r²SCAN+rVV10 predicts that ZnMe2 adsorbed on bare monoclinic HfO2(-111) (coverage 0.76 per nm², intact) has a Q_Bader(adsorbate), net of 0.01 e and an adsorbate-induced shift of the vacuum level of -0.07 eV. binary-encounter-Bethe (BEB) theory on Hartree-Fock orbitals with an ωB97M-V threshold predicts that gaseous Hf(NMe2) (name: (dimethylamido)hafnium) (remark: not checked against measurements) has a total cross section for ionization by electron impact at 8 eV of 1.40 Å². harmonic transition-state theory on RPBE//rev-vdW-DF2 gives the decomposition of surface-bound H2O to surface-bound OH and H on Mo(110) with 6.2 coadsorbed I atoms per nm² (slab area 1.12 × 10⁻¹⁴ cm² per cell) (remark: any barrier to entering the layer is left out) a log10 of the reactive sticking coefficient at 300 °C, neglecting site blocking by the layer of -9.2. ωB97X-D3(BJ) predicts that the entrance-channel complex of the gas-phase IrCl(CO)3 + SiCl3 → Ir(CO)3 + SiCl4 abstraction (S = 1/2) has a length of the Ir–Cl bond that is cleaved in the reaction of 2.34 Å, an Ir-Cl MBO (bond broken on reaction) of 0.77, a silicon–chlorine distance for the bond that the reaction forms of 3.33 Å and a Mayer bond index of the Si-Cl bond that the reaction creates of 0.06. optB88-vdW//rev-vdW-DF2 gives CH3/Ru(0001) precovered with dmpd at a density of 1.3 nm⁻² (1.59 nm² cell, dmpd: 2,4-dimethylpentadienyl) (remark: the same calculation in rev-vdW-DF2 missed its lab check on clean surfaces; the clean surface's cell may differ in width) a ΔE_ads relative to the clean surface (positive = weaker adsorption) of 0.15 eV. LAK on r²SCAN geometries predicts that a Ga atom (bonded to 4 O at 1.83 to 1.86 Å) (the lower in coupling of 2 such) in amorphous multicomponent oxide with In, Ga and Zn cations in a mole ratio of 2:3:1 (melt-quench model no. 5, without defects) (remark: such values missed their lab check; a learned potential made the glass) has a ⁷¹Ga quadrupolar coupling constant C_Q of -15.8 MHz. LAK + Landauer transport gives Ni substituting for Ti at the (113) twin boundary in C54 TiSi2 (2.79 solute atoms per nm², with a the shortest axis and c the longest) (remark: the same calculation in r2SCAN missed its lab check on pure metals' clean boundaries; the solute changed the boundary's structure; may not be converged) a ΔRA relative to the clean boundary of 0.060 fΩ m², an ASR (area-specific resistance) of 1.72 fΩ m², a mean electron reflection probability of 50.9 % and a Landauer conductance per unit cross-sectional area of 0.2966 ×10¹⁵ S/m². rev-vdW-DF2//r²SCAN+rVV10 predicts that NH2/H-terminated AlN(10-10) (NH2 on every top Al, H on every top N) with 1.1 NH2 nm⁻² exchanged for Br (periodic surface cell, 0.93 nm² in area) has a vacuum level offset between the modified and unmodified surfaces (modified minus unmodified), referenced to the bulk-like region of the slab of 0.48 eV. hybrid DFT (HSE06) predicts that F at an O vacancy near the interface of SiO2 with Si-strained Si0.75Ge0.25(001) (z = 0.4 Å into amorphous SiO2, with z = 0 at interface 1) (remark: one site in one model; its depth differs with its charge; not checked against measurements) has a F dissociation energy to an interstitial site 5.3 Å into a-SiO2, E_F at the Si0.75Ge0.25 CBM (positive if bound) of 0.31 eV. DFT (PBEsol) gives the band of the symmetric N-C stretch of CH3 bonded to N (2 modes per cell) at the reacting site after the step O-H* + Mo(NMe2)4 → O-Mo(NMe2)3* + HNMe2 on (101) surface of α-cristobalite SiO2 with 4.9 Q³ silanols/nm² (computational cell 1.6 nm² in area) (remark: the product may have lower forms) an average length of the bonds undergoing the stretching vibration of 1.461 Å. PBEsol on rescaled r²SCAN geometries gives a free-standing 1.49 nm diameter [110] nanowire of AuAl2 (Fm-3m, no. 225) (41 atoms/cell, cell formula Al27Au14) (remark: not checked against measurements; partly reconstructed from the ideal cut) an energy ΔE above the bulk crystal at T = 0 K with Au metal as the reservoir for atoms in excess of stoichiometry of 0.401 eV per atom and a nominal-area surface energy γ (0 K, excess atoms at the chemical potential of bulk Au metal) of 1.33 J m⁻². r²SCAN with semicore states gives an O atom (bonded to 1 Ga and 3 Zn at 1.90 to 2.12 Å) in amorphous Ga-Zn-O with Ga:Zn = 1:1 (melt-quench model no. 8, without defects) (remark: such values missed their lab check; a learned potential made the glass) a C_Q(¹⁷O) of -1.46 MHz. RPBE ΔSCF on r²SCAN+rVV10 geometries gives a surface Co atom (bonded to 9 Co, and to Cl and Zr of the adsorbate; 0.1 Å above the adsorbate-free surface's top heavy atom; one of 2 alike) beside intact adsorbed ZrCl4 on pristine cobalt (0001) substrate (coverage 1.19 × 10¹⁴ cm⁻²) (remark: its lab check passed, but had no case like this; its calibration, in a metal, may not carry over; about the mean of a spin-split line) a binding energy of the Co 2p3/2 photoemission line (zero at the Fermi level, calibrated using one measured line) of 778.12 eV. rev-vdW-DF2 gives an ordered monolayer of the carboxylic acid C9H18O2 (R-COOH → RCOO* + H*, R = octyl, H* on a surface anion) on α-Al2O3 (surface orientation (1-102), no adsorbates) (2.74 × 10¹⁴ molecules/cm², 2 per cell) (remark: not checked against measurements) a monolayer formation energy per molecule from the uncoated substrate and the vapor (negative values favorable) of -3.45 eV and an area-normalised energy of reaction between the uncoated substrate and the vapour (negative when exothermic) of -9.4 eV/nm². DFT-LDA gives a bilayer of ZrSSe (Se-Zr-S from the bottom) on ZrSSe (S-Zr-Se from the bottom) in AbC AcB stacking (registry given bottom first, anions in caps) (remark: not checked against measurements) an interlayer distance between facing atomic planes of 2.921 Å, an electrostatic potential difference (vacuum above minus vacuum below) of 127.7 mV, an interlayer shear phonon frequency with the layers treated as rigid of 16.5 cm-1, an out-of-plane rigid-layer mode frequency of 38.4 cm-1 and a site-averaged interlayer electrostatic potential difference φ_upper − φ_lower of 105.6 mV. r²SCAN+rVV10//rev-vdW-DF2 gives an overlayer of AlCl on Al-terminated Ni2Al3(10-11) (slab area 1.21 × 10⁻¹⁴ cm² per cell) (remark: not checked against measurements; at best metastable in rev-vdW-DF2) an E_ads per adsorbate at 10.8 nm⁻² (average, negative = bound) of -2.26 eV. LAK ΔSCF on r²SCAN geometries gives an Al atom (bonded to 5 O at 1.93 to 2.13 Å and 1 C at 1.94 Å; bonded to the added C; 4.0 Å into the amorphous Al2O3 from the electrode's outer plane) at C on O's site (2.1 Å into the amorphous Al2O3 from the electrode's outer plane) in a stack of sandwich of non-crystalline Al2O3 between TaN(001) slabs (oxygen content raised by 4.8 atoms per nm²) (remark: atoms' shifts narrowly missed their lab check; one small model of the interface; the stack has a lower, rebuilt form; the oxide's binding energies are probably too high) an Al 2p CEBE (zero at E_F, scale calibrated to one measured line) of 74.62 eV. PBEsol ΔSCF on r²SCAN+rVV10 geometries gives a Si atom (in H8NSi3; bonded to 3 H and N, and to Cu of the surface) of reacted trisilylamine (split into H8NSi3 (on Cu and O) and H (on Cu)) on bare Cu2O(111) (coverage 0.81 per nm²) (remark: its lab check passed, but had no case like this; another termination may be more stable; the surface is metastable, as it has a lower form; other products may be lower) a binding energy E_b of the silicon 2p3/2 level with respect to the vacuum level of the surface without adsorbates (calibrated to one measured line) of 106.55 eV. DFT (r2SCAN) gives migration of the boron interstitial in sphalerite (ZnS) (path: the lowest for long-range travel, charge -1) (remark: a rival form or path lies close; not checked against measurements) a pressure derivative of the migration barrier, dE_m/dP of -1.3 Å³, a rate of change of the diffusion barrier with equibiaxial tensile strain in the (001) plane, lowest value over orientations of -83 meV/%, a strain derivative of the migration barrier for biaxial strain in the (001) plane (tensile positive), maximum over orientations of 117 meV/%, a min. dE_m/dε over orientations (uniaxial stress ∥ [110], tensile ε > 0) of -81 meV/% and a maximum strain derivative of the migration barrier over orientations, uniaxial stress along [110] (tensile strain positive) of 80 meV/%. optB86b-vdW predicts that a bilayer of α-In2Se3-type Al2Te3 (fourfold side down) sliding from AbBcA BaAcB to AbBcA CbBaC stacking (registry given bottom first, anions in caps) (remark: not checked against measurements; rough, as the gap is nearly or fully closed) has a change in the electrostatic potential jump, upper minus lower vacuum of 23.0 mV and a switchable 2D polarisation (half the magnitude of the change in vertical dipole per unit area) of 0.102 pC/m. r²SCAN with HSE06 band edges + a polaron self-interaction correction predicts that the point defect K_i in ordered Hf0.5Zr0.5O2 (P21, no. 4) (chemically ordered alloy) (remark: a lower state may be missing; the carriers may be the host's own; the host's gap may be too narrow; the carriers probably lie mostly on the host's atoms) has a charge-state transition level (1+/0) referenced to the VBM of 4.54 eV and a charge-state transition level (1+/0) under the CBM of 1.17 eV. HSE06 on r²SCAN geometries gives an O atom (bonded to 1 In and 2 Ga; 2.38 Å from the defect) at interstitial H (charge -1; as H on metal; nearest metals Ga at 1.5 Å, Ga at 2.8 Å, Ga at 3.0 Å, Ga at 3.3 Å and In at 3.4 Å) in amorphous In-Ga oxide (In:Ga = 1:2) (remark: such values missed their lab check; a learned potential made the glass; usually not the lowest form at this charge) a C_Q(¹⁷O) of 5.56 MHz. PBEsol at r²SCAN's lattice predicts that the Mg_Zr-N_O complex in baddeleyite (ZrO2) (charge state +2, 3-fold coordinated O site, C1 symmetry) has a defect bond length d_N-O (shortest) of 1.316 Å. PBEsol on r²SCAN geometries gives beryllium interstitial in hydrogenated silicon nitride glass (SiN:H), 20 at.% hydrogen (charge +2, Fermi level at the gap centre, ⟨lowest-energy site⟩ averaged over the simulation cells) (remark: not checked against measurements; the glass is a bond-switching model) an insertion energy relative to bulk Be of 0.53 eV and a formation energy with μ_Be set to the energy of an isolated Be atom of -3.45 eV.